Simulation summary

crystal & symmetry & case & functional & remark & result \\
\hline
alpha-Al₂O₃ & R3̄c & point defect Moᵢ, net spin moment: 2 μB for charge +4, 3 μB for charge +3 & HISS & the same atoms are lower as another defect; an unsure charge correction; from an extrapolated curve; such barriers missed their lab check, and real ones can be far lower & ΔE_b for hole capture, q = +3 (classical, from potential energy curves along the configuration coordinate) 0.11 eV \\
Ti-doped t-HfO₂ (P42/nmc, 12.5% Ti on cation sites) & - & coherent with the (111) plane of the polar phase at -2% biaxial strain, in its own most stable orientation, one SQS supercell (Hf₂₈Ti₄O₆₄) & DFT (PBEsol) & not checked against measurements; the tetragonal cell is distorted, and is tetragonal only on average & short lattice constant of the pseudocubic cell 5.025 angstrom; intermediate-length cell edge in the pseudocubic setting 5.033 angstrom; longest pseudocubic lattice parameter 5.193 angstrom \\
near-surface diffusion of atomic O into the W(110) slab & - & θ_O = 10.5 nm⁻² (6 atoms/cell), least-bound atom, IS: lowest subsurface minimum at depth ≤ 2.15 Å, FS: lowest minimum at depth 2.15–4.3 Å, rest of the adlayer still adsorbed & RPBE on rescaled rev-vdW-DF2 geometries & not checked against measurements; not the effective barrier, as the route passes a lower minimum that would trap the atom & energy of the saddle point relative to the starting site, without zero-point energy 1.52 eV \\
reaction Rh(MeCp)(chd)* → Rh(cyclo[C(CH2)CHCHCHCH])(chd)* + H* on Rh(111) precovered with 7.6 CO per nm² & - & 1.57 nm² cell, chd: 1,3-cyclohexadiene & optB88-vdW//rev-vdW-DF2 & the same calculation in rev-vdW-DF2 missed its lab check on clean surfaces' barriers; any barrier to entering the layer is left out & transition-state energy referenced to the vapour-phase reactant -1.71 eV \\
gas-phase ligand exchange TiCpCl3 + AlCl3 → TiCl4 + AlCpCl2 & - & - & r2SCAN-D4//ωB97X-D3(BJ) & not checked against measurements & Δ‡H at 298 K (singlet PES, referenced to separated reactants) 69.5 kJ/mol \\
a single C adatom on Pd(100) & - & - & r2SCAN+rVV10 & this method missed its lab check on barriers; the saddle lies beneath the surface; the slab's magnetism may be an artefact & lowest hopping diffusion barrier 1.130 eV \\
amorphous indium-gallium oxide (1:2 In:Ga) & - & Ga atom (bonded to 5 O and 1 H; to 5 O without the defect; 2.11 Å from the defect) at an O vacancy with one H 4.3 Å away (charge +1; as H on metal; the missing O was bonded to 1 In and 2 Ga; the metals nearest to the vacant site are Ga at 1.9 Å, In at 2.0 Å, Ga at 2.3 Å, In at 2.9 Å and Ga at 3.5 Å) & DFT (r2SCAN) & such values missed their lab check; a learned potential made the glass & ⁷¹Ga quadrupole coupling C_Q (eQV_zz/h) -20.0 MHz; electric-field-gradient (EFG) asymmetry η 0.71 \\
GaN & - & Ca_{Ga}-Fe_{Ga} pair, charge 0, spin 2, about Cs symmetry, nucleus: Ga with 4 N at 1.92 to 1.96 Å, 3.25 Å from the atom with the most spin, mean of 2 alike & DD-PBE0 on HSE06 geometries & - & ∫(ρ↑ − ρ↓) dV over the atom's Voronoi cell 0.018 electrons \\
TiSi₂ & Cmcm & point defect Ru_{Si}, most stable of the symmetry-inequivalent sites & RPBE on r2SCAN geometries & not checked against measurements & dissolution energy of Ru with elemental bulk Ru and Si as reference states -0.07 eV \\
bare In0.5Ga0.5As(110) & - & surface Ga atom (bonded to 3 As, and to O of the adsorbate; 0.5 Å below the adsorbate-free surface's top heavy atom) beside intact adsorbed O3, coverage 0.69 per nm² & r2SCAN ΔSCF on r2SCAN+rVV10 geometries & its lab check passed, but had no case like this; the alloy is an ordered stand-in; at best metastable, as a reacted form is lower & XPS chemical shift of Ga 2p3/2 from the substrate component -0.51 eV; initial-state part of BE(Ga 2p3/2) − BE(substrate Ga 2p3/2) -0.82 eV; final-state component of the Ga 2p3/2 CLS (referenced to the substrate line) 0.31 eV \\
a-In–Ga–Zn–O with cation ratio In:Ga:Zn = 2:1:1 & - & In atom (with a share of the trapped electrons; neighbours O at 2.06, 2.16 and 2.19 Å; nearest metal Ga at 2.66 Å; 1.88 Å from the defect) at an O vacancy holding one H (charge -1; as H on metal; the missing O was bonded to 1 In, 1 Ga and 1 Zn; nearest metals Ga at 1.5 Å, In at 1.9 Å, Zn at 2.4 Å, Ga at 3.4 Å and Ga at 3.6 Å) & DFT (r2SCAN) & not checked against measurements; a learned potential made the glass; it may ionize in a larger cell; metals trap two of the electrons, and in HSE06 such forms are almost never as stable as charge +1; without the cell's charged background, about 0.2 eV higher per unit of positive charge; with the core hole its sign may differ & initial-state contribution to the In 1s binding energy shift from the average over In atoms in the defect-free film -0.07 eV; initial-state In 1s core-level binding energy shift relative to the same atom in the defect-free structure 0.15 eV \\
a-In–Ga–Zn–O with cation ratio In:Ga:Zn = 2:3:1 & - & Ga atom (bonded to 4 O; 3.37 Å from the defect) at interstitial H (charge -1; as a hydroxyl; nearest metals Zn at 2.4 Å, Zn at 2.5 Å, In at 2.6 Å, Ga at 2.9 Å and Ga at 3.3 Å) & LAK on r2SCAN geometries & such values missed their lab check; a learned potential made the glass; metals trap two of the electrons, and in HSE06 such forms are almost never as stable as charge +1; includes a lasting rearrangement of the glass & ⁷¹Ga quadrupole coupling C_Q (eQV_zz/h) 22.9 MHz \\
N(O) substitutional point defect at the 180° domain wall with (010) wall plane in FE orthorhombic Pca2_1 HfO₂ & - & with the tetragonal pattern reversed and the polar layers in register, which is locally Pbca, at -2% biaxial strain across the polar axis, charge -1, defect at (0.25, 0.75, 0.25) of the non-polar parent's cell, 3-fold O site, one defect per 52 Å² of wall & r2SCAN+rVV10 & not checked against measurements; uncorrected for its images' field, which can attract the wall & defect–domain-wall binding energy (positive = attractive) 0.034 eV; abs(ΔE) between the two domains 0.000 eV \\
TaAl₃ & I4/mmm & D0₂₂ structure, equibiaxial tensile loading of the (110) plane, plane normal stress-free & DFT (PBEsol) & - & mean in-plane true stress σ_∥ (biaxial ε = 12%) 22.9 GPa \\
perovskite SrTiO₃ with 1 Sr replaced by Na and 1 Ti by Nb in a supercell of 8 formula units & - & one SQS configuration, stress-free cell, SG Cm, axes ordered a ≤ b ≤ c (pseudocubic), single domain, 0 K, fixed strain & r2SCAN+rVV10 with PBEsol's Born charges and ε∞ & this method missed its lab check; a very soft mode makes the permittivity uncertain along one axis; the cell is polar, so this may be a frozen ferroelectric's response; its force constants are noisier than usual; omits the quantum motion that keeps real SrTiO3 non-polar & average total (electronic + ionic) dielectric constant 137; static k-value in the a direction 111; static relative permittivity along the b axis 149; static dielectric constant along c 149 \\
substitutional manganese impurity on a host site 0.8 Å below the stepped (101̄5) face of ruthenium & - & - & RPBE on rescaled rev-vdW-DF2 geometries & the same calculation in rev-vdW-DF2 missed its lab check on pure metals; its moment differs between functionals, so its structure may too & E_f(Mn_Ru) referenced to a free Mn atom and solid Ru -3.55 eV; E_segr from a like site at 3.9 Å depth to this site (negative if exothermic) -0.30 eV \\
gaseous PH(SiH3) & - & name: hydrido(silyl)phosphorus & binary-encounter-Bethe (BEB) theory on G0W0 levels//ωB97X-D3(BJ) & this method missed its lab check & maximum total electron-impact ionization cross section 9.13 Å² \\
gas-phase ligand exchange Rh(EtCp)(chd) + AlCl3 → Rh(chd)Cl + Al(EtCp)Cl2 & - & chd: 1,3-cyclohexadiene & transition-state theory with Eckart tunneling on PW6B95-D3(BJ)//ωB97X-D3(BJ) & not checked against measurements; in ωB97M-V at 300 °C it's limited by the products' separation, so only an upper bound; overstated, as the saddle lies below the reactants & log10 k_HPL at 100 °C (k in cm³/molecule/s) -25.7; log10 k_HPL at 200 °C (k in cm³/molecule/s) -22.0; log10 k_HPL at 300 °C (k in cm³/molecule/s) -19.6; log10 k_HPL at 400 °C (k in cm³/molecule/s) -17.9 \\
HfO₂:(Y,Nb) in the polar Pca2₁ phase, on 6.25% and 6.25% of cation sites respectively & - & (001) layer under equibiaxial strain of -2%, one Hf₂₈Y₂Nb₂O₆₄ special quasi-random cell, domain-wall-free polarization reversal through the tetragonal phase & DFT (LDA) & not checked against measurements & polarization switching barrier 61.5 meV per formula unit; energy difference between the reversed and initial states at fixed dopant positions -3.6 meV per formula unit; c-axis spontaneous polarization, half the polarization change on switching 61.7 μC/cm2 \\
gaseous Cr(CO)5(NCMe) & - & name: (acetonitrile)pentacarbonylchromium & ωB97M-V without VV10//ωB97X-D3(BJ) & - & net dipole moment 7.79 D \\
a-Si₃N₄ with 4.3 NH₂ sites/nm² and 4.3 NH sites/nm² & - & band of the antisymmetric N-H stretch of NH2 bonded to Si (the higher in wavenumber of 2 such; one mode per cell) at the reacting site after the step N-H* + SiMe3(NMe2) → N-SiMe3* + HNMe2, simulation cell of 1.2 nm² & r2SCAN+rVV10 & one small patch, and a learned potential made the glass; the product may have lower forms & avg. bond length (stretching bonds) 1.012 angstrom; Cartesian interatomic force constant along the bond 41.7 eV/Å² \\
O vacancy with 2 H atoms added near the interface between orthorhombic Hf₀.₅Zr₀.₅O₂(100) and amorphous Al₂O₃ & - & distance from interface 1 into the amorphous Al₂O₃: 0.7 Å & TASK & one site in one model; a metastable level in HSE06; the passivant doesn't stay bonded at the defect; the same calculation in HSE06 missed its lab check & trap energy above the o-Hf₀.₅Zr₀.₅O₂ valence band maximum, +4/+3 transition 3.77 eV \\
gas-phase dissociative electron attachment e⁻ + WCp(NO) → W(NO)⁻ + Cp & - & - & CCSD(T)//ωB97X-D3(BJ) & not checked against measurements; some of this molecule's thresholds have a large triples correction; a ground state's spin is unsure & reaction threshold energy from thermochemistry at 0 K 2.37 eV \\
pristine TiN(100) surface & - & etch step *NH2 + *NH → *N + NH3(g) (NH3 forming from NH2 and a neighbouring NH; once the site has reacted with 3 HCl), cell area 1.16 nm² & r2SCAN+rVV10 & the initial surface may have a lower form; the reference surface relaxed to a lower form; the saddle covers only a later part of the step & ΔE_ZPE for the activation barrier -0.12 eV \\